1. Ge(111), with one H on each top Ge atom, etch step (*Ge)2Ge(OH)2 + H2O(g) + NH3(g) → (*Ge)Ge(OH)3 + *GeH + NH3(g) (H2O breaking the Ge-Ge back bond, with NH3 as the proton's relay; once the site has reacted with 1 H2O), 1.25 nm² cell: r2SCAN+rVV10 (remark: the saddle covers only a later part of the step) Ge-O distance at the transition state (a bond that the reaction forms) 1.80 Å, N-H distance at the transition state (a bond that the reaction forms) 1.01 Å, Ge-H distance at the transition state (a bond that the reaction forms) 1.66 Å, O-H distance at the transition state (a bond that the reaction breaks) 2.29 Å, N-H distance at the transition state (a bond that the reaction breaks) 1.62 Å, Ge-Ge distance at the transition state (a bond that the reaction breaks) 3.94 Å